- orthorhombic NiGe in Pnma: DFT-LDA density of states within about 0.2 eV of the Fermi level 0.295 states/eV per atom
- Nb2CN in C2/m: r2SCAN meta-GGA density of states within about 0.2 eV of the Fermi level 0.343 states/eV per atom
- LiRh(11-20) surface in P-6m2, #187, 5.3 Å thick layer: DFT (PBEsol) (remark: doubtful) density of states within about 0.2 eV of the Fermi level 1.327 states/eV per atom
- LaRu2P2(101) surface in I4/mmm, #139, 11.3 Å thick layer: DFT (PBEsol) density of states within about 0.2 eV of the Fermi level 0.675 states/eV per atom
- TiWSi4(110) surface in F222, #22, 8.1 Å thick layer: optB88-vdW density of states within about 0.2 eV of the Fermi level 0.500 states/eV per atom
- TaPbPCl in P3m1, #156, freestanding sheet, 1-layer slab: DFT-LDA (remark: doubtful) density of states within about 0.2 eV of the Fermi level 0.352 states/eV per atom
- PtBi2 in I4/mmm, (100) surface, 5.1 Å film: DFT (PBE) density of states within about 0.2 eV of the Fermi level 0.513 states/eV per atom
- MnP-type IrSi in Pnma, (100) surface, 16.7 Å film: PW91 density of states within about 0.2 eV of the Fermi level 0.542 states/eV per atom
- LaCd, (110) film, about 11 Å thick, with Mg for the outermost Cd: AM05 density of states within about 0.2 eV of the Fermi level 1.090 states/eV per atom
- IrCuAl2 in P4/mmm: DFT (PBEsol) density of states within about 0.2 eV of the Fermi level 0.266 states/eV per atom, mean Fermi velocity 7.158 10⁵ m/s
- Ni, (001)-oriented slab, ~9 Å thick, outermost Ni replaced by Ru: DFT (PBEsol) density of states within about 0.2 eV of the Fermi level 1.591 states/eV per atom, spin polarisation near the Fermi level -26.72 %, largest spin moment on one atom 0.483 μB
- W(110) surface, 6.7 Å thick layer: PW91 density of states within about 0.2 eV of the Fermi level 0.892 states/eV per atom
- Ni3Fe(100) surface in Pmmn, #59, 4.0 Å thick layer: PW91 density of states within about 0.2 eV of the Fermi level 1.223 states/eV per atom, spin polarisation near the Fermi level -70.48 %, largest spin moment on one atom 2.915 μB
- Pd2Ni3, (100) film, about 7 Å thick ({211} on the underlying cubic axes), with In for the outermost Pd: DFT (PBEsol) density of states within about 0.2 eV of the Fermi level 1.391 states/eV per atom, spin polarisation near the Fermi level -65.04 %
- hcp Fe in P63/mmc: revPBE (remark: doubtful) density of states within about 0.2 eV of the Fermi level 1.242 states/eV per atom, mean Fermi velocity 3.627 10⁵ m/s
- CdGeSe3 in R3m, sheet, 1 layer: rVV10 density of states within about 0.2 eV of the Fermi level 0.533 states/eV per atom
- ordered W0.5Mo0.5N(11-20) surface in P3m1, #156, 4.3 Å thick layer: DFT-LDA density of states within about 0.2 eV of the Fermi level 0.494 states/eV per atom
- AgPb in Pm-3m, #221: DFT (PBEsol) density of states within about 0.2 eV of the Fermi level 0.372 states/eV per atom, mean Fermi velocity 10.80 10⁵ m/s
- MgAg3 in I4/mmm: DFT (PBE) density of states within about 0.2 eV of the Fermi level 0.284 states/eV per atom, mean Fermi velocity 12.89 10⁵ m/s
- NbS2 in I4_1/amd, #141: r2SCAN meta-GGA density of states within about 0.2 eV of the Fermi level 0.349 states/eV per atom
- SrLaPd4As4(010) surface in C2/m, #12, 8.6 Å thick layer: DFT (PBEsol) density of states within about 0.2 eV of the Fermi level 0.453 states/eV per atom
- GeSb(001) surface in Fm-3m, #225, 8.6 Å thick layer: optB88-vdW density of states within about 0.2 eV of the Fermi level 0.512 states/eV per atom
- L10 FeNi: r²SCAN+rVV10 density of states within about 0.2 eV of the Fermi level 0.552 states/eV per atom, mean Fermi velocity 5.513 10⁵ m/s, spin polarisation near the Fermi level -51.85 %, largest spin moment on one atom 2.881 μB; vs observed: Fe0.5Ni0.5 (alloy, Fm-3m): ordered moment 2.54 μB (single crystal, for Fe, 300 K, disordered, neutron scattering)
- MnNiAl(11-20) surface in P6_3/mmc, #194, 4.1 Å thick layer: DFT (PBE) density of states within about 0.2 eV of the Fermi level 1.034 states/eV per atom, spin polarisation near the Fermi level -35.87 %, largest spin moment on one atom 3.326 μB
- Ag2Cu, (0001)-oriented slab, roughly 13 Å in thickness, a {111} face of the cubic parent, outermost silver substituted with gold: r2SCAN meta-GGA density of states within about 0.2 eV of the Fermi level 0.269 states/eV per atom
- HfTaCN(11-20) surface in R3m, #160, 7.9 Å thick layer: rev-vdW-DF2 density of states within about 0.2 eV of the Fermi level 0.427 states/eV per atom
- CaFeCoAs2(100) surface in I-4m2, #119, 7.8 Å thick layer: DFT (PBE) (remark: doubtful) density of states within about 0.2 eV of the Fermi level 0.905 states/eV per atom
- ordered Zr0.5Ti0.5Si(010) surface in P2_1/m, #11, 5.6 Å thick layer: DFT (PBEsol) density of states within about 0.2 eV of the Fermi level 0.539 states/eV per atom
- C54 TiSi2(001) surface in Fddd, #70, 4.3 Å thick layer: WC density of states within about 0.2 eV of the Fermi level 0.783 states/eV per atom
- orthorhombic OsB2(100) surface in Pmmn, #59, 7.2 Å thick layer: r2SCAN meta-GGA density of states within about 0.2 eV of the Fermi level 0.262 states/eV per atom
- ordered Hf0.5Ti0.5Si(100) surface in Pmn2_1, #31, 5.5 Å thick layer: DFT (PBEsol) density of states within about 0.2 eV of the Fermi level 0.534 states/eV per atom
- TiSi, (010)-oriented slab, roughly 12 angstroms thick: DFT (PBE) density of states within about 0.2 eV of the Fermi level 0.691 states/eV per atom